Calculated properties

| Compound | Space group | Case | Functional | Seebeck coefficient at 600 K (doping 1e+18 per cm³) [μV/K] | Seebeck coefficient at 600 K (doping 1e+19 per cm³) [μV/K] | Seebeck coefficient at 600 K (doping 1e+20 per cm³) [μV/K] | Seebeck coefficient at 600 K (doping 1e+21 per cm³) [μV/K] |
|---|---|---|---|---|---|---|---|
| Sr2OI2 | Ibam, orthorhombic | p-type conduction | HSE06 with spin–orbit coupling | 643 | 446 | 261 | 115 |